First-principles data

With r²SCAN, we obtain for Ga₂NiCa₂ in C2/m, No. 12 an imaginary part of the interband dielectric function at 3 eV of 7.6 and an imaginary part of the interband dielectric function at 5 eV of 4.3.
With r²SCAN, we obtain for Ag5Au6 in C2/m an imaginary part of the interband dielectric function at 3 eV of 6.5 and an imaginary part of the interband dielectric function at 5 eV of 4.1.
With r²SCAN, we obtain for CuCa₂ in C2/m, No. 12 an imaginary part of the interband dielectric function at 3 eV of 3.4 and an imaginary part of the interband dielectric function at 5 eV of 2.6.
Calculations on Ca₆Sr₂P in Fm-3m, No. 225 with r²SCAN yield an imaginary part of the interband dielectric function at 0.5 eV of 44, an imaginary part of the interband dielectric function at 0.75 eV of 58, an imaginary part of the interband dielectric function at 1 eV of 18, an imaginary part of the interband dielectric function at 1.25 eV of 10, an imaginary part of the interband dielectric function at 1.5 eV of 8.0 and an imaginary part of the interband dielectric function at 2 eV of 5.8.
With r2SCAN+rVV10, we obtain for CuAgPSe₄ in I-4, No. 82 an imaginary part of the interband dielectric function at 0.5 eV of 9.9, an imaginary part of the interband dielectric function at 0.75 eV of 4.1, an imaginary part of the interband dielectric function at 1 eV of 4.9, an imaginary part of the interband dielectric function at 1.25 eV of 2.7, an imaginary part of the interband dielectric function at 1.5 eV of 1.9 and an imaginary part of the interband dielectric function at 2 eV of 1.2.
With r²SCAN, we obtain for InCuSc in P-62m, No. 189 an imaginary part of the interband dielectric function at 3 eV of 11 and an imaginary part of the interband dielectric function at 5 eV of 7.6.
With r²SCAN, we obtain for CrIr5P in P4/mmm an imaginary part of the interband dielectric function at 3 eV of 27 and an imaginary part of the interband dielectric function at 5 eV of 9.1.
With r²SCAN, we obtain for Al₃CoHf₃Si₂ in P-62m, No. 189 an imaginary part of the interband dielectric function at 0.5 eV of 52, an imaginary part of the interband dielectric function at 0.75 eV of 29, an imaginary part of the interband dielectric function at 1 eV of 27, an imaginary part of the interband dielectric function at 1.25 eV of 25, an imaginary part of the interband dielectric function at 1.5 eV of 24 and an imaginary part of the interband dielectric function at 2 eV of 25.
Calculations on AlAuMn₄C₂ in P-6m2, No. 187 with r²SCAN yield an imaginary part of the interband dielectric function at 3 eV of 14 and an imaginary part of the interband dielectric function at 5 eV of 11.
With r²SCAN, we obtain for Al₃Nb₂ in Fdd2, No. 43 an imaginary part of the interband dielectric function at 0.5 eV of 58, an imaginary part of the interband dielectric function at 0.75 eV of 39, an imaginary part of the interband dielectric function at 1 eV of 27, an imaginary part of the interband dielectric function at 1.25 eV of 22, an imaginary part of the interband dielectric function at 1.5 eV of 20 and an imaginary part of the interband dielectric function at 2 eV of 18.
Calculations on Ga₅Au₂Sr in C2/m, No. 12 with r²SCAN yield an imaginary part of the interband dielectric function at 3 eV of 14 and an imaginary part of the interband dielectric function at 5 eV of 4.1.
Calculations on AgZr₂ in I4/mmm, No. 139 with r²SCAN yield an imaginary part of the interband dielectric function at 3 eV of 14 and an imaginary part of the interband dielectric function at 5 eV of 6.2.